Within optB88-vdW//rev-vdW-DF2, Mo(CH2CHCH2)4(ads) → Mo(CH2CHCH2)3(CH2CHCH)(ads) + H(ads) on Mo(110) at a NH precoverage of 9.1 nm⁻² (surface cell area 1.75 nm²) (remark: the same calculation in rev-vdW-DF2 missed its lab check on clean surfaces' barriers; the layer has a lower arrangement that the search missed; the layer rearranges into a higher form than its reference, and a lower one may exist; a lower path may have been missed; any barrier to entering the layer is left out) is found to have an Ea,app (from the gas-phase reactant) of -0.20 eV.
the elementary step CH3CH2OH* ⟶ CH2CH2OH* + H* on a Ru(0001) surface precovered with 2,3-dimethylbutadiene at 1.3 nm⁻² (1.59 nm² cell, dmbd: 2,3-dimethylbutadiene) was studied in r²SCAN+rVV10//rev-vdW-DF2 (remark: the same calculation in rev-vdW-DF2 missed its lab check on clean surfaces' barriers; any barrier to entering the layer is left out), where its Ea,app (from the gas-phase reactant) equals -0.24 eV.
Within rev-vdW-DF2, HCOOH(ads) → CHOH(ads) + O(ads) on Rh(111) at a PF3 precoverage of 3.0 nm⁻² (surface cell area 1.01 nm²) (remark: this method missed its lab check on clean surfaces' barriers; the barrier may be too high, as the path starts above the reactants' lowest state; any barrier to entering the layer is left out) is found to have an Ea,app (from the gas-phase reactant) of 0.22 eV.
Within RPBE//rev-vdW-DF2, the reaction SiCl4* → SiCl3* + Cl* on Si-terminated TaSi2(10-12) precovered with 17.7 Ta per nm² (1.53 nm² cell) (remark: the layer has a lower arrangement that the search missed; the surface itself rearranges; the path may rise further; only an estimate, as no saddle converged; further bonds break past the saddle) is found to have an Ea,app (from the gas-phase reactant) of 0.26 eV.
the surface reaction Nb(CH3)3Cl2* → Nb(CH3)3Cl* + Cl* over Si-terminated NbSi2(10-12) with a preadsorbed Cl density of 7.8 per nm² (surface cell area 1.53 nm²) was studied in optB88-vdW//rev-vdW-DF2 (remark: the same calculation in rev-vdW-DF2 missed its lab check on clean surfaces' barriers; the layer has a lower arrangement that the search missed; the surface itself rearranges; the layer rearranges into a higher form than its reference, and a lower one may exist), where its Ea,app (from the gas-phase reactant) equals 2.91 eV.
Within RPBE//rev-vdW-DF2, AlH(CH3)2* → AlH(CH3)* + CH3* on Al-terminated RuAl(100) with 11.2 CO nm⁻² preadsorbed (surface cell area 1.07 nm²) (remark: the layer rearranges into a higher form than its reference, and a lower one may exist; the barrier may be too low, as DFT didn't follow the whole path) is found to have an Ea,app (from the gas-phase reactant) of 3.36 eV.
Within optB88-vdW//rev-vdW-DF2, MoOCl4(ads) → MoOCl3(ads) + Cl(ads) on Mo3Si(110) (Si termination, H precoverage 14.8 nm⁻²) (surface cell area 1.35 nm²) (remark: the same calculation in rev-vdW-DF2 missed its lab check on clean surfaces' barriers; the saddle has no imaginary mode on a rigid slab; the layer rearranges into a higher form than its reference, and a lower one may exist; any barrier to entering the layer is left out) is found to have an Ea,app (from the gas-phase reactant) of -2.68 eV.
H2O2(ads) → OOH(ads) + H(ads) on Ir(111) at a CO precoverage of 7.8 nm⁻² (surface cell area 1.03 nm²) was studied in rev-vdW-DF2 (remark: this method missed its lab check on clean surfaces' barriers; the layer rearranges into a higher form than its reference, and a lower one may exist; any barrier to entering the layer is left out), where its Ea,app (from the gas-phase reactant) equals 0.18 eV.
the dissociation of MoCl5* into MoCl4* and Cl* on the Si-terminated (112) surface of tetragonal MoSi2 precovered with 4.8 Cl atoms/nm² (surface cell area 1.24 nm²) was studied in RPBE//rev-vdW-DF2 (remark: the surface itself rearranges; the layer rearranges into a higher form than its reference, and a lower one may exist), where its Ea,app (from the gas-phase reactant) equals 2.12 eV and its difference in gas-referenced transition-state energy between the covered and clean surfaces (covered − clean) equals 4.17 eV.
Within optB88-vdW//rev-vdW-DF2, the surface reaction SiCl4* → SiCl3* + Cl* on silicon-terminated NiSi2(111) precovered with 5.2 CH2CHCH2/nm² (surface cell area 1.15 nm²) (remark: the same calculation in rev-vdW-DF2 missed its lab check on clean surfaces' barriers; the layer has a lower arrangement that the search missed; the surface itself rearranges; the search may have missed a lower arrangement of the layer; the barrier may be too low, as DFT didn't follow the whole path) is found to have an Ea,app (from the gas-phase reactant) of 1.58 eV.
the reaction SiH2I2* → SiHI2* + H* on Si-terminated PtSi(011) (axes b < a < c) precovered with 6.3 I per nm² (1.58 nm² cell) was studied in optB88-vdW//rev-vdW-DF2 (remark: the same calculation in rev-vdW-DF2 missed its lab check on clean surfaces' barriers), where its Ea,app (from the gas-phase reactant) equals 1.52 eV.
the reaction Ni(EtCp)2* → Ni(EtCp)* + (EtCp)* on Ni/Si-terminated NiSi(111) precovered with 5.2 Cl per nm² (surface cell area 1.54 nm²) was studied in r²SCAN+rVV10//rev-vdW-DF2 (remark: the same calculation in rev-vdW-DF2 missed its lab check on clean surfaces' barriers; the layer rearranges into a higher form than its reference, and a lower one may exist; the search may have missed a lower arrangement of the layer; a lower path may have been missed; any barrier to entering the layer is left out; DFT didn't follow the whole path; the saddle is mainly another motion than the bond's breaking), where its Ea,app (from the gas-phase reactant) equals -0.28 eV.
Within r²SCAN+rVV10//rev-vdW-DF2, the bond scission step SiH3Cl* → SiH2Cl* + H* on the Co/Si-terminated (100) facet of CoSi at an initial coverage of 8.5 Cl* per nm² (surface cell area 1.17 nm²) (remark: the same calculation in rev-vdW-DF2 missed its lab check on clean surfaces' barriers; the surface itself rearranges; the slab's lower magnetic state isn't used) is found to have an Ea,app (from the gas-phase reactant) of 0.43 eV.
Within optB88-vdW//rev-vdW-DF2, SiH3F(ads) → SiH3(ads) + F(ads) on CoSi2(110) with mixed Co/Si termination (remark: the same calculation in rev-vdW-DF2 missed its lab check; it probably has a faster way to split; only an estimate, as no saddle converged; a reactant or product has no intact minimum) is found to have an Ea,app (from the gas-phase reactant) of -0.27 eV.